DFT results

formula & space group & theory & result \\
\hline
Au2 Mg1 Y1 & Fm-3m, No. 225 & r²SCAN & density ρ 10.27 g/cc; E_compound − E_competing phases 9 meV per atom; cohesive energy (E_coh) 3.98 eV atom⁻¹; electronic density of states at the Fermi level N(EF) 0.47 per eV per atom \\
Zn4Ge3Se10 & I-42d & r²SCAN+rVV10 & density ρ 5.17 g/cc; E_compound − E_competing phases 20 meV per atom; cohesive energy (E_coh) 3.23 eV atom⁻¹ \\
Bi1 K2 O6 V1 & P212121, No. 19 & r²SCAN & density ρ 4.26 g/cc; E_compound − E_competing phases 42 meV per atom; cohesive energy (E_coh) 4.46 eV atom⁻¹ \\
Co5Be3GeSi & P4/nmm & r²SCAN & density ρ 7.41 g/cc; E_compound − E_competing phases 9 meV per atom; cohesive energy (E_coh) 4.68 eV atom⁻¹; electronic density of states at the Fermi level N(EF) 0.24 per eV per atom \\
As3 Sb4 Sn1 & R3m, No. 160 & r²SCAN & density ρ 6.10 g/cc; E_compound − E_competing phases 21 meV per atom; cohesive energy (E_coh) 2.76 eV atom⁻¹; electronic density of states at the Fermi level N(EF) 0.25 per eV per atom \\
Al1 Mg1 N8 Zr6 & P3m1, No. 156 & GGA-PBEsol & density ρ 6.36 g/cc; E_compound − E_competing phases 58 meV per atom; electronic density of states at the Fermi level N(EF) 0.22 per eV per atom \\
Na4Ca4Mn8Sn3Sb5 & P4mm & r²SCAN & density ρ 4.62 g/cc; E_compound − E_competing phases 24 meV per atom; cohesive energy (E_coh) 3.08 eV atom⁻¹; electronic density of states at the Fermi level N(EF) 0.32 per eV per atom \\
Ag6SF2 & P-31m & r²SCAN & density ρ 8.22 g/cc; E_compound − E_competing phases 52 meV per atom; electronic density of states at the Fermi level N(EF) 0.13 per eV per atom \\